We ran r2SCAN on B on Ga's site next to In on Ga's site in wurtzite GaN [P63mc] (charge 0, C1 symmetry, local vibrational mode: the 3rd highest of 7 found about its light atoms) (remark: the defect has a further local mode, which wasn't calculated; may lie within the host's longitudinal optical band) and found that its share of the mode's kinetic energy (on the defect's B) is 0.29, its share of the mode's kinetic energy (on an N 1.62 Å from the defect's B) is 0.14, its share of the mode's kinetic energy (on an N 1.64 Å from the defect's B) is 0.12, its share of the mode's kinetic energy (on an N 1.68 Å from the defect's B) is 0.10, its share of the mode's kinetic energy (on a nearby N) is 0.09 and its angle of the motion from the c axis (for the defect's B) is 17 degrees.

We ran r2SCAN on a pair made of a substitutional Si impurity at the La site and a substitutional Zr impurity at the La site (Si_La–Zr_La) in hexagonal La2O3 (charge +2, C1 but nearly Cs symmetry, local vibrational mode: the 3rd highest of 4 found about its light atoms, mainly a stretch of O-Si) and found that its share of the mode's kinetic energy (on an O 1.67 Å from the defect's Si) is 0.59, its share of the mode's kinetic energy (on the defect's Si) is 0.17, its share of the mode's kinetic energy (on an O 1.66 Å from the defect's Si) is 0.14 and its share of the mode's kinetic energy (on an O 1.64 Å from the defect's Si) is 0.07.

We ran r2SCAN on a pair made of a substitutional Sn dopant and a Li interstitial defect (Sn_Ge–Li_i) in Ge (at the measured lattice, charge +1, C2v symmetry, local vibrational mode: the 2nd highest of 3) and found that its share of the mode's kinetic energy (on the defect's Li) is 0.80, its share of the mode's kinetic energy (on a Ge 2.53 Å from the defect's Li, the higher in share of 2 such) is 0.08, its share of the mode's kinetic energy (on a Ge 2.53 Å from the defect's Li, the lower in share of 2 such) is 0.06 and its angle of the motion from a ⟨110⟩ direction (for the defect's Li) is 7 degrees.

We ran r2SCAN on a pair made of a substitutional Si impurity at the Y site and the O vacancy (Si_Y–V_O) in bixbyite Y2O3 (charge +3, C1 symmetry, local vibrational mode: the 4th highest of 4, mainly a stretch of O-Si) and found that its share of the mode's kinetic energy (on an O 1.68 Å from the defect's Si) is 0.44, its share of the mode's kinetic energy (on an O 1.67 Å from the defect's Si, the higher in share of 2 such) is 0.21, its share of the mode's kinetic energy (on an O 1.67 Å from the defect's Si, the lower in share of 2 such) is 0.16, its share of the mode's kinetic energy (on the defect's Si) is 0.12 and its share of the mode's kinetic energy (on an O 1.69 Å from the defect's Si) is 0.03.